Calculated properties

Calculations on polar orthorhombic Hf0.5Zr0.5O2 (space group 29) with cation-site Cr at 12.5% and compensating O vacancies on 3.12% of the O sublattice (fully relaxed, one Hf14Zr14Cr4O62 SQS, lowest unconstrained polarization switching pathway found for 32 f.u.) with r2SCAN+rVV10 (remark: not checked against measurements; the path passes a structure below both polar states; may not be the barrier out of the starting state; the saddle is unconfirmed) yield a polarisation switching barrier of 10.2 meV per formula unit. Calculations on the Ga-Ga pair (Ga(Al)–Ga(Al)) in alpha-alumina (R-3c) (charge -1, spin 1/2, about C1 symmetry, nucleus: Al with 6 O at 1.80 to 1.99 Å, 3.72 Å from the atom with the most spin) with HSE06 (remark: this charge is never the stable one; the isotropic part lacks core polarization) yield a principal ²⁷Al hyperfine coupling of smallest magnitude of 12.6 MHz, an intermediate-magnitude principal component of A(²⁷Al) of 13.0 MHz and an aluminum-27 A-tensor principal value with the largest magnitude of 14.5 MHz. With r2SCAN+rVV10 with HSE06 band edges, we obtain for a H dopant on a Te site (H(Te)) in BiSbTe3 (P2/m) (ordered alloy, Wyckoff 2n, coordinated by 1 Sb and 2 Bi at an average 3.04 Å, chemical potentials set to the elemental phases (all Δμ = 0)) (remark: an unsure finite-size correction; a lower state may be missing; not checked against measurements) a formation energy for EF in the middle of the band gap of 1.70 eV and a most stable charge state with the Fermi level at midgap of 1 e. Calculations on (Mg, W) co-doped BaZrO3 perovskite (1 Mg and 1 W on Zr sites per 8 f.u.) (lowest-energy configuration found, zero stress, space group C2/m, pseudocubic axes with a ≤ b ≤ c) with PBEsol (remark: the same calculation in r2SCAN+rVV10 missed its lab check) yield a frequency of the soft mode polarized along a of 56 cm-1, a b-axis soft-mode frequency of 56 cm-1, a frequency of the c-polarised soft phonon of 74 cm-1, a Δε_soft/ε_ion along a of 0.42, a soft-mode fraction of the ionic dielectric constant along b of 0.42 and a soft-mode dielectric strength normalised to the sum over all polar phonons (E ∥ c) of 0.12. With HSE06 on r2SCAN+rVV10 geometries, we obtain for polar orthorhombic HfO2 (space group 29) with cation-site Gd at 6.25% and compensating O vacancies on 1.56% of the O sublattice (film orientation (111), biaxial strain -3%, one Hf30Gd2O63 SQS, switching path: uniform, via Pbcm, oxygen through the cation planes) (remark: 4f levels left out) a calculated band gap (at the transition state) of 4.73 eV. Calculations on Pd on Zr's site in Pb2ZrTiO6 (R3m) with r2SCAN with HSE06 band edges yield a ZPL energy for electron capture by the 0 charge state of 2.04 eV, an E_rel (e⁻ capture at q = 0) of 1.21 eV, a ⟨ħω⟩ (e⁻ capture, initial q = 0) of 63 meV, a classical CC-diagram barrier to nonradiative electron trapping by a defect of charge 0 of 0.14 eV and a photoluminescence linewidth at 300 K for recombination of a conduction-band electron with the defect in charge state 0 of 0.71 eV. Calculations on a Ga atom (bonded to 4 O at 1.84 to 1.87 Å) in amorphous In-Ga-Zn oxide (In:Ga:Zn = 1:3:2) (defect-free, quenched sample 6) with r2SCAN with semicore states (remark: such values missed their lab check; a learned potential made the glass) yield a ⁷¹Ga QCC (C_Q) of 20.9 MHz. Calculations on an O atom (bonded to 2 Ga; to 3 Ga without the defect; 3.41 Å from the defect) at an O vacancy (charge 0; the missing O was bonded to 4 Ga; nearest metals Ga at 1.2 Å, Ga at 1.7 Å, Ga at 2.2 Å, Ga at 2.5 Å and Ga at 3.5 Å) in a-Ga2O3 with LAK on r2SCAN geometries (remark: such values missed their lab check; a learned potential made the glass) yield a C_Q (e²qQ/h) of ¹⁷O of 4.91 MHz. With LC-ωPBE-D3(BJ)/SMD//B3LYP-D4, we obtain for the cluster-model (Si10, H-capped, (100)-like) edge Si(OH)F-Si bond under oxidation by H2O2 with F⁻ in aqueous solution (multi-step oxidation pathway, 3 extra explicit waters, 1 mol L⁻¹ pre-associated etchant) (remark: this method missed its lab check) a free energy of the pre-reaction complex with respect to the isolated reactants at 25 °C of 7.7 kJ/mol, a free energy of TS1 with respect to the isolated reactants at 25 °C (Si–O formation with 2 H transfers) of 37.4 kJ/mol, a ΔG of the adduct intermediate with respect to the separate reactants at 25 °C of 23.0 kJ/mol, a Gibbs free energy change from the free reactants to the second transition state (Si–O bond forms as the Si–Si and O–O bonds break, with 3 hydrogen transfers) at 25 °C of 62.8 kJ/mol and a relative free energy of the product complex (PC) at 25 °C, with the sum of the isolated reactants set to zero of -499.7 kJ/mol. With r2SCAN+rVV10, we obtain for an antiparallel bilayer of CaBr2 in the CdI2 structure undergoing interlayer sliding from AbC AcB to AbC BaC stacking (stacking listed bottom to top, anions in uppercase) (remark: not checked against measurements) a change in the electrostatic potential discontinuity, top-side minus bottom-side vacuum of 77.6 mV, a switchable out-of-plane polarization P_2D (half the absolute change in dipole per area) of 0.344 pC/m, an interlayer binding energy per unit area of 9.45 meV Å⁻², a sliding activation barrier Ea of 15.03 meV per unit cell, a sliding barrier per area ΔE/A of 0.973 meV Å⁻² and a peak interlayer shear stress τ_max of 205 MPa. With HSE06 on r2SCAN+rVV10 geometries, we obtain for Al-Mo co-doped Pbcn Hf0.5Zr0.5O2 (12.5 cat.% Al, 6.25 cat.% Mo) (no applied stress, one SQS realization with cell contents Hf13Zr13Al4Mo2O64) (remark: not checked against measurements) a highest occupied energy level vs. that of the polar Pca2_1 polymorph, aligned on the anions of -0.10 eV and a ΔEC relative to the polar Pca21 phase (aligned at the anions) of 0.01 eV. Calculations on an In atom (bonded to 6 O; 2.56 Å from the defect) at interstitial H (charge -1; as a hydroxyl; nearest metals In at 2.6 Å, In at 2.6 Å, Ga at 2.7 Å, In at 2.7 Å and Ga at 3.0 Å) in a-In–Ga–Zn–O with cation ratio In:Ga:Zn = 3:2:1 with LAK on r2SCAN geometries (remark: such values missed their lab check, which had only other elements; a learned potential made the glass; it may ionize in a larger cell; metals trap two of the electrons, and in HSE06 such forms are almost never as stable as charge +1) yield a ¹¹⁵In nuclear quadrupole coupling constant (C_Q) of -140 MHz. With ωB97X-D3(BJ), we obtain for the gas-phase ligand exchange Pt(MeCp)(CH3)3 + Al(C2H5)3 → Pt(C2H5)(MeCp)(CH3)2 + Al(C2H5)2(CH3) a length of the reacting Pt–C bond in the first reactant of 2.05 angstrom, a Mayer bond order of the reacting Pt-C bond in the first reactant of 0.95, a Pt Hirshfeld charge (first reactant) of 0.49 e, a d(Al–C) of the reacting bond in the second reactant of 1.96 angstrom, a Mayer bond order (MBO) of the reactive Al–C bond in the second reactant of 1.03 and an aluminum partial charge in reactant 2 (Hirshfeld scheme) of 0.57 e. With r2SCAN+rVV10, we obtain for the band of the rock of CH3 bonded to Mo and Si (mixed with the rock of CH3 bonded to Si; the higher in wavenumber of 2 such; one mode per cell) at the reacting site before the step F* + SiMe3* → SiMe3F (earlier: SiMe3F dissociates at its bond to F) on clean (110) surface of molybdenum (cell covering 1.1 square nanometres) (remark: not checked against measurements) an IR band intensity per simulation cell (electric field along the surface normal) of 33 km/mol. Calculations on the B-P pair (B(Si)–P(Si)) in HfSiO4 (hafnium silicate) (I41/amd) (charge +1, spin 1/2, about Cs symmetry, nucleus: Hf with 8 O at 2.07 to 2.34 Å, 3.91 Å from the atom with the most spin) with HSE06 yield a spin density integrated over the atom's Voronoi cell of 0.000 electrons. With HSE06, we obtain for F on O's site next to N on O's site in HfZrO4 (Pc) (polar orthorhombic phase, Hf and Zr in alternate (001) planes, charge -1, spin 1/2, on the O site with 1 Hf and 2 Zr at a mean 2.11 Å and the O site with 2 Hf and 2 Zr at a mean 2.19 Å, about C1 symmetry, nucleus: Zr with 6 O at 2.11 to 2.41 Å and 1 F at 2.17 Å, with the most spin) a spin density integrated over the atom's Voronoi cell of 0.446 electrons, a s-projected spin magnetization within the atom's PAW sphere of 0.037 electrons, a spin-up minus spin-down p occupation in the atom's PAW sphere of -0.001 electrons, a d-orbital spin population in the atom's PAW sphere of 0.341 electrons and a f-projected spin magnetization within the atom's PAW sphere of 0.001 electrons.